formula; symmetry; functional; remark; computed optical absorption onset relative to E_g [eV]; photon energy at which the direct absorption coefficient reaches 10 μm⁻¹ [eV]; linear absorption coefficient (direct transitions, 589 nm) [per μm]; ideal solar cell efficiency η (thickness L = 0.5 μm, direct absorption) [%]
orthorhombic Dy2GeTaN5; Cmc2_1; r2SCAN shifted to the HSE06 gap; 4f levels left out; 0.52; 2.71; 4.8; 19.9
hexagonal rubidium tin arsenide RbSnAs; P6_3mc; r2SCAN+rVV10 shifted to the HSE06 gap; -; 0.19; 2.13; 9.8; 20.4
rhombohedral Sr2GeI6; R-3m; r2SCAN+rVV10 shifted to the HSE06 gap; -; 0.71; 3.56; 0.00; 3.6
monoclinic sodium yttrium uranium selenide Na3YU2Se6; C2/m; r2SCAN+rVV10 shifted to the HSE06 gap; -; 0.01; 1.32; 20; 32.7